DFT results

Formula, Symmetry, Case, Functional, Remark, Result
monoclinic ordered Ge₂.₅Si₀.₅N₄, Pm, under uniaxial strain of -1% in the [001] direction, GGA-PBE, -, "energy relative to the unstrained cell 0.854 meV/atom; uniaxial stress, positive in tension -2.125 GPa"
orthorhombic I2 S1 Sb2 Se1, Pmn2₁, -, PET-MAD-S 1.6+D3(BJ) (machine-learned potential), without LO-TO splitting, highest zone-center phonon 318 cm⁻¹
rhombohedral C1 Hf5 N4, R-3m, -, GGA-PBEsol, -, density of states within about 0.2 eV of the Fermi level 0.280 states/eV per atom
hexagonal La1 Pt2 Zn1, P6₃/mmc, at the lattice parameters of LaNi₂Zn, GGA-PBEsol, -, mean distance to the nearest neighbour 2.617 Å; mean distance from the Pt site to its 7 nearest neighbours 2.560 Å